Compound; Symmetry; Case; Method; Remark; Result
ordered Hf0.5Zr0.5O2; Pc, #7; pair made of tungsten replacing hafnium and a vacancy on the zirconium sublattice, polar orthorhombic phase, Hf and Zr in alternate (001) planes, charge -1, spin 1/2, about C1 symmetry, nucleus: Hf with 7 O at 2.01 to 2.29 Å, 4.18 Å from the atom with the most spin; r2SCAN on HSE06 geometries; this charge is never the stable one; N↑ − N↓ in the atom's Voronoi cell 0.007 electrons
monoclinic hafnium dioxide; P21/c, #14; pair made of indium replacing hafnium and niobium replacing hafnium, charge -1, spin 1/2, about C1 symmetry, nucleus: Hf with 7 O at 2.04 to 2.24 Å, 4.05 Å from the atom with the most spin; r2SCAN on HSE06 geometries; -; N↑ − N↓ in the atom's Voronoi cell 0.004 electrons
4H-carborundum; -; pair made of boron replacing carbon and chlorine replacing carbon, 4H polytype, charge -1, spin 1/2, on the hexagonal site of C and the quasi-cubic site of C, about C1 symmetry, nucleus: Si with 4 C at 1.88 to 1.90 Å and 1 Si at 2.65 Å, 2.65 Å from the atom with the most spin; r2SCAN on HSE06 geometries; -; N↑ − N↓ in the atom's Voronoi cell 0.056 electrons
α-aluminium oxide; -; pair made of gallium replacing aluminum and magnesium replacing aluminum, charge +2, spin 3/2, about C1 symmetry, nucleus: Ga with 6 O at 1.87 to 2.08 Å, part of the defect, 4.92 Å from the atom with the most spin; HSE; -; "N↑ − N↓ in the atom's Voronoi cell 0.000 electrons; spin-up minus spin-down s occupation in the atom's PAW sphere -0.001 electrons; atomic d spin population ρ_d (PAW sphere) 0.001 electrons"
c-elemental silicon; -; pair made of a substitutional zinc atom and interstitial nickel, charge 0, spin 1, about C3v symmetry, nucleus: Si with 4 Si at 2.36 to 2.37 Å, 2.97 Å from the atom with the most spin, mean of 3 alike; HSE; the ground state is unsure; "N↑ − N↓ in the atom's Voronoi cell 0.013 electrons; spin-up minus spin-down s occupation in the atom's PAW sphere 0.002 electrons; integrated p spin density inside the atomic PAW sphere 0.007 electrons"
cubic diamond (carbon); -; substitutional gold atom, charge +1, spin 1, about C3v symmetry, nucleus: Au with 7 C at 1.90 to 2.52 Å, part of the defect and with the most spin; HSE; -; "N↑ − N↓ in the atom's Voronoi cell 0.374 electrons; spin-up minus spin-down s occupation in the atom's PAW sphere -0.008 electrons; integrated p spin density inside the atomic PAW sphere 0.314 electrons; atomic d spin population ρ_d (PAW sphere) 0.189 electrons"
hexagonal lanthanum(III) oxide; P-3m1, #164; germanium replacing lanthanum, charge 0, spin 1/2, about C3v symmetry, nucleus: La with 7 O at 2.34 to 2.78 Å, 6.65 Å from the atom with the most spin; DD-PBE0 on HSE06 geometries; this charge is never the stable one; N↑ − N↓ in the atom's Voronoi cell 0.000 electrons
zinc blende Si0.5Ge0.5; F-43m, #216; nickel replacing silicon, an ordered alloy, charge -2, spin 1, about C3v symmetry, nucleus: Si with 4 Ge at 2.38 to 2.41 Å, 4.02 Å from the atom with the most spin, mean of 3 alike; r2SCAN on HSE06 geometries; -; N↑ − N↓ in the atom's Voronoi cell 0.002 electrons
cubic Y2O3; Ia-3; Fe on Y's site, charge +1, spin 2, on the Y site with 6 O at a mean 2.28 Å, about Ci symmetry, nucleus: Y with 6 O at 2.22 to 2.39 Å, 3.43 Å from the atom with the most spin, mean of 2 alike; DD-PBE0 on HSE06 geometries; -; N↑ − N↓ in the atom's Voronoi cell 0.004 electrons
beta-trisilicon tetranitride; P63/m, #176; rhodium replacing silicon, charge 0, spin 1/2, about Cs symmetry, nucleus: Si with 4 N at 1.69 to 1.74 Å, 3.13 Å from the atom with the most spin, mean of 2 alike; PBEsol on HSE06 geometries; -; N↑ − N↓ in the atom's Voronoi cell 0.011 electrons
quartz (silicon dioxide); P3221, #154; pair made of hafnium replacing silicon and magnesium replacing silicon, charge -1, spin 1/2, about C1 symmetry, nucleus: Si with 4 O at 1.58 to 1.64 Å, 3.32 Å from the atom with the most spin; DD-PBE0 on HSE06 geometries; HSE06, which gave the structure, may spread the hole too far; N↑ − N↓ in the atom's Voronoi cell 0.000 electrons
zinc blende gallium(III) arsenide; -; pair made of an arsenic antisite on the gallium site and a vacancy on the gallium sublattice, charge 0, spin 1/2, about C1 symmetry, nucleus: Ga with 4 As at 2.43 to 2.52 Å, 2.43 Å from the atom with the most spin; PBEsol on HSE06 geometries; probably depends on the cell's size; N↑ − N↓ in the atom's Voronoi cell 0.016 electrons
zinc-blende GaP; F-43m; O on P's site next to Si on Ga's site, charge +1, spin 1/2, about Cs symmetry, nucleus: Ga with 4 P at 2.36 to 2.38 Å, 3.8 Å from the atom with the most spin, mean of 2 alike; PBEsol on HSE06 geometries; this charge is never the stable one; N↑ − N↓ in the atom's Voronoi cell 0.012 electrons